| compound | symmetry | theory | result |
|---|---|---|---|
| Sn2Pd4Mg3 | P-3m1 | DFT (r2SCAN) | bare conduction-electron plasma energy Ep 6.09 eV; lowest bare plasma energy over all polarisations 4.78 eV; lowest-energy plasmon 14.17 eV; localised surface plasmon Q factor (−ε1/ε2) for 633 nm light 0.79; solar absorptance αs (opaque) 33 %; visible light transmittance of a 10 nm film 51 % |
| ScSe | Cmcm | r2SCAN+rVV10 | bare conduction-electron plasma energy Ep 3.19 eV; lowest bare plasma energy over all polarisations 1.63 eV; lowest-energy plasmon 2.34 eV; extent of the optically clear region above the plasmon energy 0.00 eV; localised surface plasmon Q factor (−ε1/ε2) for 633 nm light 0.39; solar absorptance αs (opaque) 58 % |
| In3Pd2La2 | C2/m | DFT (r2SCAN) | bare conduction-electron plasma energy Ep 3.55 eV; lowest bare plasma energy over all polarisations 3.28 eV; lowest-energy plasmon 11.63 eV; localised surface plasmon Q factor (−ε1/ε2) for 633 nm light 0.36; solar absorptance αs (opaque) 40 %; visible light transmittance of a 10 nm film 28 % |
| Y5SiTe4 | I4/m | r2SCAN+rVV10 | bare conduction-electron plasma energy Ep 3.84 eV; lowest bare plasma energy over all polarisations 3.52 eV; lowest-energy plasmon 1.49 eV; extent of the optically clear region above the plasmon energy 0.00 eV; solar absorptance αs (opaque) 60 %; visible light transmittance of a 10 nm film 51 % |
| La4Mg3Al | R-3m | DFT (r2SCAN) | bare conduction-electron plasma energy Ep 2.48 eV; lowest bare plasma energy over all polarisations 2.28 eV; lowest-energy plasmon 5.00 eV; localised surface plasmon Q factor (−ε1/ε2) for 633 nm light 0.23; solar absorptance αs (opaque) 40 %; visible light transmittance of a 10 nm film 22 % |
| Ga3Ca | P6_3/mmc | DFT (r2SCAN) | bare conduction-electron plasma energy Ep 5.86 eV; lowest bare plasma energy over all polarisations 4.87 eV; lowest-energy plasmon 13.14 eV; localised surface plasmon Q factor (−ε1/ε2) for 633 nm light 0.50; solar absorptance αs (opaque) 31 %; visible light transmittance of a 10 nm film 19 % |
| Ba4SbAs2 | I-42d | r2SCAN+rVV10 | bare conduction-electron plasma energy Ep 1.44 eV; lowest-energy plasmon 10.18 eV; solar absorptance αs (opaque) 71 %; visible light transmittance of a 10 nm film 47 %; energy width ΔE of the hyperbolic window 0.00 eV; average interband ε₂ between 800 and 2500 nm 6.1 |
| La2MgAg3Sn4 | P-4m2 | DFT (r2SCAN) | bare conduction-electron plasma energy Ep 3.79 eV; lowest bare plasma energy over all polarisations 1.48 eV; lowest-energy plasmon 12.15 eV; solar absorptance αs (opaque) 44 %; visible light transmittance of a 10 nm film 23 %; energy width ΔE of the hyperbolic window 0.14 eV |
| Hf4AgS8 | F-43m | DFT (r2SCAN) | bare conduction-electron plasma energy Ep 2.26 eV; lowest-energy plasmon 0.86 eV; extent of the optically clear region above the plasmon energy 0.40 eV; solar absorptance αs (opaque) 74 %; visible light transmittance of a 10 nm film 72 %; average interband ε₂ between 800 and 2500 nm 1.3 |
| TaCo2Rh | P4/mmm | DFT (r2SCAN) | bare conduction-electron plasma energy Ep 4.10 eV; lowest bare plasma energy over all polarisations 3.82 eV; lowest-energy plasmon 16.00 eV; solar absorptance αs (opaque) 41 %; visible light transmittance of a 10 nm film 9 %; energy width ΔE of the hyperbolic window 0.00 eV |
| AlAgPd6 | P4/mmm | DFT (r2SCAN) | bare conduction-electron plasma energy Ep 5.67 eV; localised surface plasmon Q factor (−ε1/ε2) for 633 nm light 0.51; solar absorptance αs (opaque) 31 %; visible light transmittance of a 10 nm film 26 %; energy width ΔE of the hyperbolic window 0.00 eV; average interband ε₂ between 800 and 2500 nm 33 |
| Ag3ZnAl6 | P-3m1 | DFT (r2SCAN) | bare conduction-electron plasma energy Ep 6.78 eV; lowest bare plasma energy over all polarisations 6.26 eV; lowest-energy plasmon 12.56 eV; localised surface plasmon Q factor (−ε1/ε2) for 633 nm light 1.3; solar absorptance αs (opaque) 17 %; visible light transmittance of a 10 nm film 12 % |
| PtRhFeW | I-4m2 | DFT (r2SCAN) | bare conduction-electron plasma energy Ep 4.92 eV; lowest bare plasma energy over all polarisations 4.83 eV; solar absorptance αs (opaque) 41 %; visible light transmittance of a 10 nm film 13 %; energy width ΔE of the hyperbolic window 0.00 eV; average interband ε₂ between 800 and 2500 nm 30 |
| In3Pd4Sr2Sb | P-4m2 | DFT (r2SCAN) | bare conduction-electron plasma energy Ep 4.24 eV; lowest bare plasma energy over all polarisations 2.64 eV; lowest-energy plasmon 10.58 eV; localised surface plasmon Q factor (−ε1/ε2) for 633 nm light 1.3; solar absorptance αs (opaque) 32 %; visible light transmittance of a 10 nm film 43 % |
| Zn6AuMg2 | C2/m | DFT (r2SCAN) | bare conduction-electron plasma energy Ep 6.23 eV; lowest bare plasma energy over all polarisations 5.77 eV; lowest-energy plasmon 11.55 eV; localised surface plasmon Q factor (−ε1/ε2) for 633 nm light 0.50; solar absorptance αs (opaque) 27 %; visible light transmittance of a 10 nm film 15 % |
| In4Pd2Rh | I4/mmm | DFT (r2SCAN) | bare conduction-electron plasma energy Ep 6.23 eV; lowest bare plasma energy over all polarisations 6.02 eV; lowest-energy plasmon 11.64 eV; solar absorptance αs (opaque) 37 %; visible light transmittance of a 10 nm film 38 %; energy width ΔE of the hyperbolic window 0.00 eV |
| In3Rh2Y2 | C2/m | DFT (r2SCAN) | bare conduction-electron plasma energy Ep 3.90 eV; lowest bare plasma energy over all polarisations 3.40 eV; lowest-energy plasmon 12.75 eV; solar absorptance αs (opaque) 44 %; visible light transmittance of a 10 nm film 30 %; energy width ΔE of the hyperbolic window 0.00 eV |
| Pd4Ca2GeSb3 | P-4m2 | DFT (r2SCAN) | bare conduction-electron plasma energy Ep 4.76 eV; lowest bare plasma energy over all polarisations 4.35 eV; lowest-energy plasmon 13.55 eV; localised surface plasmon Q factor (−ε1/ε2) for 633 nm light 0.94; solar absorptance αs (opaque) 37 %; visible light transmittance of a 10 nm film 52 % |
| CaMg3Rh2 | P6/mmm | DFT (r2SCAN) | bare conduction-electron plasma energy Ep 4.08 eV; lowest bare plasma energy over all polarisations 3.00 eV; lowest-energy plasmon 6.46 eV; localised surface plasmon Q factor (−ε1/ε2) for 633 nm light 0.28; solar absorptance αs (opaque) 39 %; visible light transmittance of a 10 nm film 35 % |
| Y4PdGe3 | Pmm2 | DFT (r2SCAN) | bare conduction-electron plasma energy Ep 2.75 eV; lowest bare plasma energy over all polarisations 1.62 eV; lowest-energy plasmon 14.33 eV; solar absorptance αs (opaque) 49 %; visible light transmittance of a 10 nm film 34 %; energy width ΔE of the hyperbolic window 0.00 eV |
| D024 Al3Dy | - | DFT (r2SCAN) | bare conduction-electron plasma energy Ep 4.48 eV; lowest bare plasma energy over all polarisations 4.26 eV; lowest-energy plasmon 15.13 eV; solar absorptance αs (opaque) 38 %; visible light transmittance of a 10 nm film 15 %; energy width ΔE of the hyperbolic window 0.00 eV |
| Zr3CS3 | P2_1/m | DFT (r2SCAN) | bare conduction-electron plasma energy Ep 2.34 eV; lowest bare plasma energy over all polarisations 1.09 eV; lowest-energy plasmon 19.99 eV; solar absorptance αs (opaque) 58 %; visible light transmittance of a 10 nm film 45 %; energy width ΔE of the hyperbolic window 0.73 eV |
| Cu2PdRhSc4 | R-3m | DFT (r2SCAN) | bare conduction-electron plasma energy Ep 5.12 eV; lowest bare plasma energy over all polarisations 5.03 eV; lowest-energy plasmon 12.63 eV; localised surface plasmon Q factor (−ε1/ε2) for 633 nm light 0.54; solar absorptance αs (opaque) 39 %; visible light transmittance of a 10 nm film 52 % |
| AuCaSr2Ba | P4/mmm | DFT (r2SCAN) | bare conduction-electron plasma energy Ep 2.55 eV; lowest bare plasma energy over all polarisations 2.49 eV; lowest-energy plasmon 4.18 eV; extent of the optically clear region above the plasmon energy 0.00 eV; localised surface plasmon Q factor (−ε1/ε2) for 633 nm light 0.56; solar absorptance αs (opaque) 39 % |